First-principles data

crystal & symmetry & case & theory & remark & result \\
\hline
indium gallium oxide (amorphous, 3 In per 1 Ga) & - & O atom (bonded to 3 In and 1 Ga at 2.00 to 2.18 Å), defect-free, quenched sample 1 & HSE06 on r2SCAN geometries & such values missed their lab check; a learned potential made the glass & NQCC C_Q for ¹⁷O -1.66 MHz \\
gas-phase ion-pair formation e⁻ + MoCl2(NCMe) → MoCl2⁻ + MeCN⁺ + e⁻ & - & NCMe: acetonitrile & B2GP-PLYP-D3(BJ)//ωB97X-D3(BJ) & not checked against measurements & E$_{th}$ (thermochemical, 0 K) 11.56 eV \\
gallium zinc oxide (amorphous, 1 Ga per 5 Zn) & - & Zn atom (neighbours O at 1.90, 1.92 and 1.94 Å; nearest metal Zn at 2.91 Å; 2.26 Å from the defect) at an O vacancy (charge +2; the missing O was bonded to 1 Ga and 3 Zn; nearest metals Zn at 2.3 Å, Zn at 2.4 Å, Ga at 2.7 Å, Zn at 2.7 Å and Zn at 3.2 Å) & HSE06 on r2SCAN geometries & such values missed their lab check; a learned potential made the glass & electric quadrupole interaction constant C_Q(⁶⁷Zn) 51.4 MHz; EFG tensor asymmetry 0.39 \\
cubic AlRu & Pm$\bar{3}$m, no. 221 & substitutional molybdenum on the aluminum site (Mo$_\text{Al}$) & DFT-r2SCAN & not checked against measurements & Mo impurity formation energy, referenced to bulk Mo and bulk Al 0.57 eV \\
Si(110) covered with hydrogen except at the reacting site & - & band of the rock of NH2 bonded to Si (one mode per cell) at the reacting site after the step NH3(g) → NH2* + H* (at two bonded surface atoms (bare Si and bare Si)), 1.3 nm² cell & r2SCAN+rVV10 & not checked against measurements; this method's intensities are noisy on Si and Ge, and weak ones by twofold or more; the product may have lower forms & infrared band strength per cell for out-of-plane polarisation 0.0 km/mol \\
amorphous In-Ga-Zn oxide (In:Ga:Zn = 1:3:6) & - & Zn atom (neighbours O at 1.88, 1.93, 2.01 and 2.03 Å; nearest metal Zn at 3.03 Å; 2.42 Å from the defect) at interstitial H (charge +1; as a hydroxyl; nearest metals Ga at 2.4 Å, Zn at 2.4 Å, Zn at 2.6 Å, Ga at 3.2 Å and Zn at 3.4 Å) & HSE06 on r2SCAN geometries & such values missed their lab check; a learned potential made the glass & electric quadrupole interaction constant C_Q(⁶⁷Zn) -24.1 MHz; EFG tensor asymmetry 0.65 \\
Br⁻ + PtO⁺ ion-pair channel of gas-phase PtOBr under electron impact & - & - & ωB97M-V//ωB97X-D3(BJ) & not checked against measurements; a ground state's spin is unsure; spin-contaminated & E$_{th}$ (thermochemical, 0 K) 9.15 eV \\
clean Cu(111) surface & - & tricarbonyl(2,3-dimethylbutadiene)ruthenium adsorbed on a full inhibitor layer of butanethiol (bound by BuSH → C4H9S* + ½ H2; 6.1 per nm²), less one molecule per cell,, 1.48 nm² cell, gas at 10 Pa & transition-state theory on r2SCAN+rVV10 & not checked against measurements; with estimated vibrations & lg θ$_{eq}$ for molecular adsorption at 250 °C, with no reactions considered -9.5 \\